DFT results

Task: estimate the PBE result for NaBiF2Br2 (space group P4mm) (+2% biaxial strain in the (001) plane, other dimensions held).
Answer: energy relative to the unstrained cell 4.016 meV/atom and mean in-plane stress, positive in tension 1.670 GPa

Q: What does PBE give for Ru3Ta3Nb2 (space group R-3m)?
A: The density of states within about 0.2 eV of the Fermi level is 0.976 states/eV per atom.

Q: What does PBEsol give for PdPtCo2Si2 (space group P-4m2) (uniaxial strain ∥ [001]: +4.5%)?
A: The volume is 13.8 Å³/atom.

Task: estimate the PBE result for Al5Cu (space group P4/mmm).
Answer: density of states within about 0.2 eV of the Fermi level 0.373 states/eV per atom, Drude plasma energy (mean over directions) 10.07 eV, Drude plasma energy (in the basal plane) 10.50 eV, Drude plasma energy (along c) 9.137 eV, resistivity times mean free path, ρλ (mean over directions) 6.298 10⁻¹⁶ Ω m² and resistivity times mean free path, ρλ (in the basal plane) 5.894 10⁻¹⁶ Ω m²